Calculations on the isolated neutral In–Xe diatomic system (unrestricted formalism, lowest electronic state obtained) with scalar-relativistic r²SCAN yield an excess of α over β electrons at an interatomic distance of 0.9 Å of 1, an excess of α over β electrons at an interatomic distance of 1 Å of 1, an excess of α over β electrons at an interatomic distance of 1.1 Å of 1, an excess of α over β electrons at an interatomic distance of 1.2 Å of 1, an excess of α over β electrons at an interatomic distance of 1.3 Å of 1 and an excess of α over β electrons at an interatomic distance of 1.4 Å of 1. Calculations on the isolated neutral H–Hf diatomic system (unrestricted formalism, lowest electronic state obtained) with scalar-relativistic r²SCAN (remark: spin-contaminated, so the true ground state's may differ) yield an excess of α over β electrons at an interatomic distance of 1.2 Å of 1, an excess of α over β electrons at an interatomic distance of 1.3 Å of 1 and an excess of α over β electrons at an interatomic distance of 1.4 Å of 1. With scalar-relativistic r²SCAN, we obtain for the isolated neutral B–Pd diatomic system (unrestricted formalism, lowest electronic state obtained) an excess of α over β electrons at an interatomic distance of 1.5 Å of 1. Calculations on the isolated neutral B–F diatomic system (unrestricted formalism, lowest electronic state obtained) with scalar-relativistic r²SCAN yield an excess of α over β electrons at an interatomic distance of 0.7 Å of 0.00, an excess of α over β electrons at an interatomic distance of 0.8 Å of 0.00, an excess of α over β electrons at an interatomic distance of 0.9 Å of 0.00, an excess of α over β electrons at an interatomic distance of 1 Å of 0.00 and an excess of α over β electrons at an interatomic distance of 1.1 Å of 0.00. With scalar-relativistic r²SCAN, we obtain for an isolated pair of neutral Ga and Pb atoms (lowest electronic state found, spin-unrestricted) an excess of α over β electrons at an interatomic distance of 1.5 Å of 1, an excess of α over β electrons at an interatomic distance of 1.6 Å of 1, an excess of α over β electrons at an interatomic distance of 1.8 Å of 1, an excess of α over β electrons at an interatomic distance of 2 Å of 1, an excess of α over β electrons at an interatomic distance of 2.2 Å of 3 and an excess of α over β electrons at an interatomic distance of 2.4 Å of 3. With scalar-relativistic r²SCAN, we obtain for the isolated neutral P–Co diatomic system (unrestricted formalism, lowest electronic state obtained) an excess of α over β electrons at an interatomic distance of 0.5 Å of 0.00, an excess of α over β electrons at an interatomic distance of 0.6 Å of 0.00, an excess of α over β electrons at an interatomic distance of 0.7 Å of 2, an excess of α over β electrons at an interatomic distance of 0.8 Å of 2, an excess of α over β electrons at an interatomic distance of 0.9 Å of 2 and an excess of α over β electrons at an interatomic distance of 1 Å of 2. With scalar-relativistic ωB97M-V, we obtain for an isolated pair of neutral Rb atoms (lowest electronic state found, spin-unrestricted) (remark: unlike r2SCAN's) an excess of α over β electrons at an interatomic distance of 1 Å of 0.00, an excess of α over β electrons at an interatomic distance of 1.2 Å of 2 and an excess of α over β electrons at an interatomic distance of 1.3 Å of 2. Calculations on the isolated neutral Ti–Xe diatomic system (unrestricted formalism, lowest electronic state obtained) with scalar-relativistic PBE0 (remark: unlike r2SCAN's) yield an excess of α over β electrons at an interatomic distance of 0.3 Å of 2, an excess of α over β electrons at an interatomic distance of 0.35 Å of 2, an excess of α over β electrons at an interatomic distance of 1.5 Å of 2 and an excess of α over β electrons at an interatomic distance of 1.8 Å of 2. Calculations on an isolated pair of neutral Zn and Ru atoms (lowest electronic state found, spin-unrestricted) with scalar-relativistic Hartree-Fock (remark: unlike r2SCAN's) yield an excess of α over β electrons at an interatomic distance of 0.45 Å of 2, an excess of α over β electrons at an interatomic distance of 0.5 Å of 2, an excess of α over β electrons at an interatomic distance of 1.4 Å of 2, an excess of α over β electrons at an interatomic distance of 1.8 Å of 4 and an excess of α over β electrons at an interatomic distance of 2 Å of 4. Calculations on the isolated neutral Zr–Xe diatomic system (unrestricted formalism, lowest electronic state obtained) with scalar-relativistic r²SCAN yield an excess of α over β electrons at an interatomic distance of 2.2 Å of 4, an excess of α over β electrons at an interatomic distance of 2.4 Å of 4, an excess of α over β electrons at an interatomic distance of 2.6 Å of 4, an excess of α over β electrons at an interatomic distance of 2.8 Å of 4, an excess of α over β electrons at an interatomic distance of 3 Å of 4 and an excess of α over β electrons at an interatomic distance of 3.25 Å of 4. Calculations on the isolated neutral V–Rh diatomic system (unrestricted formalism, lowest electronic state obtained) with scalar-relativistic r²SCAN yield an excess of α over β electrons at an interatomic distance of 0.25 Å of 0.00, an excess of α over β electrons at an interatomic distance of 0.3 Å of 0.00, an excess of α over β electrons at an interatomic distance of 0.35 Å of 0.00, an excess of α over β electrons at an interatomic distance of 0.4 Å of 0.00, an excess of α over β electrons at an interatomic distance of 0.45 Å of 0.00 and an excess of α over β electrons at an interatomic distance of 0.5 Å of 2. Calculations on the isolated neutral N–Y diatomic system (unrestricted formalism, lowest electronic state obtained) with scalar-relativistic LDA (remark: unlike r2SCAN's) yield an excess of α over β electrons at an interatomic distance of 0.8 Å of 0.00.